Simulation summary

DFT (r2SCAN) predicts that AuGaY (space group C2/m) has a bulk modulus of 100 GPa.
DFT-PBEsol gives LuO3Sb (space group R3m) a bulk modulus of 76 GPa.